Computed values

low-cristobalite SiO2(101) with 4.9 single silanol groups per square nanometre, reaction O-Ni(iPr-amd)* + H2O + H2O → O-Ni(OH)* + HiPr-amd + H2O (co-reactant's ligand exchange; following O-H* + Ni(iPr-amd)2 → O-Ni(iPr-amd)* + HiPr-amd; the grafted Ni is bonded to one O and one OH of the surface; iPr-amd = N,N'-diisopropylacetamidinato), 1.63 nm² cell by r2SCAN+rVV10 (remark: the reference surface isn't in its lowest form; the reference surface relaxed to a lower form) => qB(reacting Ni, TS) 1.28 e